DFT results

FO2Pa (space group P-3m1), (0001) slab, terminated at a different atomic plane | DFT-PBE (remark: may be polar) | surface energy per unit area: 1.44 J/m2
InLu2Ni2 (space group Cmmm), (010) slab, non-spin-polarized | r2SCAN+rVV10 | surface energy per unit area: 1.53 J/m2
CuReO4 (space group I-4), (103) surface | r2SCAN+rVV10 (remark: perhaps lowered by a distortion) | surface energy per unit area: 0.50 J/m2
CaCdSi (space group P63/mmc), (10-13) surface | DFT (r2SCAN) | surface energy per unit area: 0.91 J/m2